{"compound": "intergranular diffusion of S in fcc Cu along the (321)[-111] symmetric tilt CSL boundary (Σ7)", "method": "RPBE", "remark": "the same calculation in r2SCAN missed its lab check", "Em of the substitutional S–Cu vacancy pair along [-111] [eV]": 0.79, "Em of the substitutional S–Cu vacancy pair along [1-45] [eV]": 0.79}